AM05 gives Pb at the In position in orthorhombic InHf3N (Cmcm) (1 in 6) (remark: doubtful: it includes the strain energy of another functional's geometry) a ΔE_sub of 0.48 eV.
PET-MAD-S 1.6 (machine-learned potential) predicts that cubic AgIrZrSc (F-43m) has a frequency of the lowest Γ-point optical mode (negative values denote imaginary frequencies) of 71.46 cm^-1.
PBEsol gives tetragonal Al4NiIrRu4 (P4mm) a volume per atom of 13.0 Å³/atom.
SOGGA predicts that the (101) facet of tetragonal Al4Zn4Mg5 (I4/m) (7.6 Å film) (remark: doubtful: it includes the strain energy of another functional's geometry) has a γ_surf of 1.02 J/m^2.
PBEsol gives CoNi2Si3 (P4/mmm) a N(E) within ~0.4 eV of E_F of 0.467 states/eV per atom.
PBEsol gives CdHg4S5 (Cm) (remark: without LO-TO splitting) a highest optical phonon frequency at Γ of 286 cm^-1.
PBEsol predicts that Sb at the Sn position in orthorhombic SnGa3Ba2 (Pmm2) (1 in 4) has a ΔE_sub of -0.28 eV.
MACE-MPA-0 (machine-learned potential) gives monoclinic NbTaMo2As6 (Cm) a Voigt–Reuss–Hill shear modulus of 71.37 GPa, a Young's modulus (Voigt–Reuss–Hill average) of 179.7 GPa, a max. Γ phonon freq. (computed cell) of 262.1 cm^-1, a formation energy referenced to the C2/m phases of MoNbAs3 and MoTaAs3 of 1.364 meV/atom, a Poisson's ratio ν_H in the Hill approximation of 0.259 and an aggregate compressional wave velocity V_P of 5.137 km s⁻¹.
r2SCAN gives the (110) facet of tetragonal AlCuAg2 (P4mm) (8.5 Å film) a γ_surf of 1.14 J/m^2.
PBEsol gives a neutral Ca vacancy (site 1 of 2) in Ca3CrN3 (Cmcm) (28-atom cell) a N(E) within ~0.4 eV of E_F of 0.384 states/eV per atom, a spin polarization near the Fermi level of 24.37 % and a M_tot per cell of 1.497 Bohr magnetons.
WC gives a neutral Bi-site vacancy (6-fold site) in rhombohedral Bi2Rh3S2 (R-3m) (28-atom cell) a N(E) within ~0.4 eV of E_F of 0.578 states/eV per atom.
r2SCAN+SOC gives a neutral Au-on-Zn antisite in Zr3PtNiAuZn3 (P3) (27-atom cell, from the pure elements) (remark: doubtful: it includes the strain energy of another functional's geometry) a defect formation energy of -0.09 eV.